Calculated properties

[LAK with a full core hole on r2SCAN geometries] amorphous InGaZnO₄ cooled from the melt at 270 K/ps, O atom (neighbours Zn at 1.91 Å (which has 4 O), Zn at 1.92 Å (4 O), Zn at 1.97 Å (4 O), Zn at 2.08 Å (4 O)), pristine structure from quench run 2, 1 eV line broadening, absolute energy scale set by the measured peak of ZnO (remark: such values missed their lab check; a learned potential made the glass): onset of the O K-edge absorption (where the cross-section reaches 0.25 Mb) = 532.16 eV, centroid of the O K-edge absorption (over 528 to 548 eV) = 538.45 eV, peak energy of the O K-edge absorption (1st of 3 peaks) = 534.6 eV, peak energy of the O K-edge absorption (2nd of 3 peaks) = 538.0 eV, peak energy of the O K-edge absorption (3rd of 3 peaks) = 545.6 eV